## amorphous SiO2 with 4.1 OH per nm², (cyclopentadienyl)tris(dimethylamido)hafnium adsorbed on a full inhibitor layer of butylphosphonic acid (bound by BuPO3H2 + OH* → PC4H10O3* + H2O; 3.4 per nm²), 1.45 nm² cell
transition-state theory on optB88-vdW//r2SCAN+rVV10 results
remark: not checked against measurements; one patch of a glass that a learned potential made; the slab has a lower form; with estimated vibrations
log10 of the rate constant of molecular desorption in s⁻¹ (150 °C): 8.2
log10 of the rate constant of molecular desorption in s⁻¹ (250 °C): 10.3
log10 of the rate constant of molecular desorption in s⁻¹ (350 °C): 11.7